Simulation summary

Formula & Space group & Case & Method & Remark & Result \\
\hline
MnIr3 & P-6m2 & (11-20) surface, 6.7 Å film & LDA & doubtful & work function 4.6 eV \\
Zr2TaGe2 & P4/mbm & (100) surface, 3.5 Å film & PBEsol & - & calculated band gap 0.0 eV \\
Al4Ag8Y & C2/m & substitutional thallium on the aluminum site, 1/8 substitution & HSE06 & - & energy of substitution 1.2 eV \\
ordered In0.25Ga0.75P & Pm-3m & - & BEEF-vdW & doubtful: the cell and its end members may not have kept one structure & formation energy referenced to the Fm-3m phases of InP and GaP 39.45 meV/atom \\
HfSnS2 & R-3m & neutral S vacancy, 36-atom cell & r2SCAN & - & density of states within about 0.4 eV of the Fermi energy 0.444 states/eV per atom \\
CaYZn4 & Immm & neutral Y vacancy, 24-atom cell & vdW-DF-cx & - & density of states within about 0.4 eV of the Fermi energy 0.638 states/eV per atom \\
MoW3Se6Te2 & Imm2 & - & PBEsol+DMFT & - & max. long-lived d moment (PM state) 0.031 μB; largest instantaneous d-electron local moment 1.756 μB \\
InCu2Sb & Pmc21 & - & PBEsol & - & heat of formation 0.0 eV atom⁻¹ \\